Simulation summary

Formula, Space group, Theory, Result
K2ClBr, R-3m, HSE06+D3(BJ), theoretical widest gap near the Fermi level 5.807 eV; theoretical gap between filled and empty levels 5.807 eV
Sn3Si5Ge4, P31m, MACE-MPA-0 (machine-learned potential), formation energy 0.10 eV/atom